Calculated properties

AlAgCu2 (P-3m1), on the lattice of NiAgCu2 | WC | mean Fermi velocity 7.950 10⁵ m/s